Calculated properties

At the PBEsol+DMFT level, AlNi5Fe [P4/mmm] (remark: not the ground state) shows a largest persistent d-electron local moment in the paramagnet of 2.360 Bohr magnetons and a largest instantaneous d-electron local moment of 2.642 Bohr magnetons.